| crystal | space group | case | functional | remark | zero-field splitting D (spin-spin part only) [MHz] | size of the zero-field splitting E (spin-spin part only) [MHz] |
|---|---|---|---|---|---|---|
| GaP | - | pair made of a vacant Ga site and H in an interstitial position, charge state 0, S = 1, approximately C_3v symmetry | r2SCAN on HSE06 geometries | such values missed their lab check; not corrected for spin contamination | 655 | 0.00 |
| C | No. 227 | Be on a lattice site, charge q = 0, electron spin 1, symmetry ≈ Cs | DD-PBE0 on HSE06 geometries | such values missed their lab check; not corrected for spin contamination; D's sign means little | 2102 | 624 |
| wurtzite GaN | P63mc | N on Ga's site, charge -2, spin 1, about C1 symmetry | PBEsol on HSE06 geometries | such values missed their lab check; the state is in doubt; the ground state is unsure; not corrected for spin contamination | 17153 | 508 |
| β-Ga2O3 | C2/m | N on O's site next to Zn on Ga's site, charge +2, spin 1, on the Ga site with 4 O at a mean 1.84 Å and the O site with 3 Ga at a mean 1.91 Å, about C1 symmetry | HSE | such values missed their lab check; the ground state is unsure; not corrected for spin contamination | 37292 | 222 |